Computed values

crystal  space group  theory  ΔEf [eV per atom]
Sc4PN3  Pm-3m  PET-OMat-S (machine-learned potential)  -1.5